Calculated properties

Co/W(2 ML)/Mo(110) (single adatom, pseudomorphic film); r2SCAN+rVV10 (remark: functionals disagree on its spin; the added element's arrangement is assumed); nearest-neighbor W distance at the lowest-energy site: 2.39 angstrom; adatom height at the lowest-energy site, relative to the outermost atom of the clean surface: 1.78 angstrom; net Bader charge at the lowest-energy adsorption site: -0.24 e; Hirshfeld spin moment (absolute value) of the adsorbed atom at its global-minimum adsorption site: 1.89 μ_B
one Ag adatom on strained W(110) (ε$_{xx}$ = ε$_{yy}$ = +1.5%); r2SCAN+rVV10; d$_{TS}$(ad–W), shortest, lowest-barrier hop: 2.69 angstrom; perpendicular height at the transition state for the most favourable hop, referenced to the clean surface's highest atom: 2.27 angstrom; Bader charge at the saddle point for the most favorable hop: -0.17 e; magnitude of the Hirshfeld atomic spin population N↑ − N↓ of the adatom at the easiest hop's saddle point: 0.00 μ_B